GGA-PBEsol run on SeZn, 0.5 GPa finished: incompressibility = 68 GPa; vs observed: SeZn (zincblende, F-43m) at ambient pressure: bulk modulus 62.4 GPa
GGA-PBEsol run on cubic HfPtSi (F-43m), biaxially strained by +1.5% in the (111) plane finished: incompressibility = 161 GPa
GGA-PBEsol run on Ta (Im-3m) finished: incompressibility = 207 GPa; vs observed: bulk modulus 191 GPa (bcc)
GGA-PBEsol run on tetragonal Al5NbTaTi (P4/mmm) finished: incompressibility = 132 GPa
PET-OMAD-S (machine-learned potential) run on zinc-blende GaAs (F-43m), at 8 GPa finished: incompressibility = 101 GPa; vs observed: GaAs (F-43m) at ambient pressure: bulk modulus 75.5 GPa
PET-OMAD-S (machine-learned potential) run on SrSn3Te4 (Pm-3m) finished: incompressibility = 42 GPa
GGA-PBEsol run on c-AsB, 9 GPa finished: incompressibility = 177 GPa; vs observed: AsB (cubic, F-43m) at ambient pressure: bulk modulus 148 GPa
PET-OMAD-S (machine-learned potential) run on tetragonal ordered Sn0.5Si0.5C (P-4m2) finished: incompressibility = 170 GPa
DFT-LDA run on cubic CaF2 (Fm-3m) finished: incompressibility = 102 GPa; vs observed: bulk modulus 82.7 GPa (cubic, single crystal)
PET-OMAD-S (machine-learned potential) run on HfNbC2 (P4/mmm) finished: incompressibility = 254 GPa
PET-OMAD-S (machine-learned potential) run on Au, 6 GPa finished: incompressibility = 197 GPa; vs observed: Au (Fm-3m) at ambient pressure: bulk modulus 173.2 GPa (300 K)
PET-OMAD-S (machine-learned potential) run on NiBe (Pm-3m) finished: incompressibility = 178 GPa
GGA-PBEsol run on O3-NaRhO2 (R-3m), +1% biaxial strain in the (11-20) plane finished: incompressibility = 121 GPa
GGA-PBEsol run on tetragonal ordered Ga0.25Al0.75Sb0.5As0.5 (P-4m2) finished: incompressibility = 62 GPa
PET-OMAD-S (machine-learned potential) run on NaCl-type CaSe, 4 GPa finished: incompressibility = 68 GPa; vs observed: CaSe (Fm-3m) at ambient pressure: bulk modulus 52 GPa (298 K, isothermal)
PET-OMAD-S (machine-learned potential) run on tetragonal ordered Ti0.5Hf0.5C (P4/mmm) finished: incompressibility = 248 GPa